First-principles data

Q: What does r²SCANh give for Ba7NiNb16O48 (P1)?
A: The crystallographic density Dx is 5.47 g/cm³.

Q: What does r2SCAN give for B2RhRu (No. 187)?
A: The crystallographic density Dx is 9.24 g/cm³, the signed distance to the hull of all other phases (positive above) is 80 meV/atom, the cohesive energy per atom is 6.32 eV per atom and the density of states at the Fermi level is 0.54 per eV per atom.

Task: estimate the r²SCAN+rVV10 result for RbIn2Te4 (P-1).
Answer: crystallographic density Dx 4.93 g/cm³, signed distance to the hull of all other phases (positive above) 82 meV/atom and cohesive energy per atom 2.89 eV per atom

Q: What does r²SCAN+rVV10 give for AlAsO6Si (No. 19)?
A: The crystallographic density Dx is 2.74 g/cm³, the signed distance to the hull of all other phases (positive above) is 76 meV/atom and the cohesive energy per atom is 5.60 eV per atom.

Q: What does r2SCAN give for Sm2NiSiF2 (P63/mmc)?
A: The crystallographic density Dx is 6.90 g/cm³, the signed distance to the hull of all other phases (positive above) is 28 meV/atom and the density of states at the Fermi level is 0.07 per eV per atom.

Task: estimate the r²SCAN+rVV10 result for CdLi2S4Sn (No. 4).
Answer: crystallographic density Dx 3.33 g/cm³ and cohesive energy per atom 3.51 eV per atom

Q: What does r2SCAN give for Ge3N12Ti14 (No. 187)?
A: The crystallographic density Dx is 5.67 g/cm³, the signed distance to the hull of all other phases (positive above) is 24 meV/atom, the cohesive energy per atom is 6.32 eV per atom and the density of states at the Fermi level is 0.40 per eV per atom.

Task: estimate the r2SCAN result for BIr6Zr2 (No. 225).
Answer: crystallographic density Dx 17.01 g/cm³, signed distance to the hull of all other phases (positive above) -130 meV/atom, cohesive energy per atom 7.57 eV per atom and density of states at the Fermi level 0.36 per eV per atom

Task: estimate the r²SCAN+U result for La4Ni2O9 (No. 134).
Answer: crystallographic density Dx 7.08 g/cm³, signed distance to the hull of all other phases (positive above) 89 meV/atom and density of states at the Fermi level 0.10 per eV per atom

Q: What does r2SCAN give for Mg3Mn2N10Ti5 (No. 11)?
A: The crystallographic density Dx is 4.87 g/cm³, the signed distance to the hull of all other phases (positive above) is 17 meV/atom, the cohesive energy per atom is 5.58 eV per atom and the density of states at the Fermi level is 0.25 per eV per atom.

Q: What does r²SCAN+rVV10 give for CaTe6Y2Zr (No. 12)?
A: The crystallographic density Dx is 5.34 g/cm³, the signed distance to the hull of all other phases (positive above) is 41 meV/atom and the cohesive energy per atom is 4.69 eV per atom.

Q: What does r2SCAN give for AsBiCa2O6 (No. 36)?
A: The crystallographic density Dx is 5.20 g/cm³, the signed distance to the hull of all other phases (positive above) is -28 meV/atom and the cohesive energy per atom is 4.94 eV per atom.

Q: What does vdW-DF3-opt2 give for RuW18S35 (P3m1)?
A: The crystallographic density Dx is 7.87 g/cm³.

Q: What does r²SCAN+U+rVV10 give for CaCuGe2O6 (No. 15)?
A: The crystallographic density Dx is 4.87 g/cm³ and the signed distance to the hull of all other phases (positive above) is 46 meV/atom.

Q: What does r²SCAN+U give for Cr7O48SbSr16W8 (No. 1)?
A: The crystallographic density Dx is 6.93 g/cm³ and the signed distance to the hull of all other phases (positive above) is 57 meV/atom.

Task: estimate the r2SCAN result for NbSbTa (No. 129).
Answer: crystallographic density Dx 10.27 g/cm³, signed distance to the hull of all other phases (positive above) 104 meV/atom, cohesive energy per atom 5.82 eV per atom and density of states at the Fermi level 0.51 per eV per atom

Task: estimate the PBEsol result for Na8Ba3SrMg4(PO4)8 (P-3).
Answer: crystallographic density Dx 3.82 g/cm³

Q: What does r2SCAN give for ordered Ge0.875Si0.125O2 (No. 69)?
A: The crystallographic density Dx is 6.02 g/cm³, the signed distance to the hull of all other phases (positive above) is 29 meV/atom and the cohesive energy per atom is 5.16 eV per atom.

Q: What does r²SCAN+rVV10 give for Bi10MnTe7 (No. 12)?
A: The crystallographic density Dx is 8.27 g/cm³, the signed distance to the hull of all other phases (positive above) is 28 meV/atom, the cohesive energy per atom is 2.77 eV per atom and the density of states at the Fermi level is 0.03 per eV per atom.

Task: estimate the r2SCAN result for F2ORu (No. 15).
Answer: crystallographic density Dx 5.17 g/cm³, signed distance to the hull of all other phases (positive above) 5 meV/atom and cohesive energy per atom 4.38 eV per atom

Q: What does r2SCAN give for Ga2O8SbTa (No. 13)?
A: The crystallographic density Dx is 7.42 g/cm³, the signed distance to the hull of all other phases (positive above) is 19 meV/atom and the cohesive energy per atom is 5.43 eV per atom.

Q: What does r²SCAN+rVV10 give for Mo12O48SbVZr4 (No. 143)?
A: The crystallographic density Dx is 4.17 g/cm³, the signed distance to the hull of all other phases (positive above) is 57 meV/atom and the cohesive energy per atom is 6.00 eV per atom.

Task: estimate the r²SCAN+rVV10 result for AsO4Sc (No. 14).
Answer: crystallographic density Dx 4.94 g/cm³, signed distance to the hull of all other phases (positive above) 102 meV/atom and cohesive energy per atom 5.54 eV per atom

Q: What does r²SCAN+U give for Mg3NiO48P16V4 (No. 3)?
A: The crystallographic density Dx is 3.06 g/cm³ and the signed distance to the hull of all other phases (positive above) is 11 meV/atom.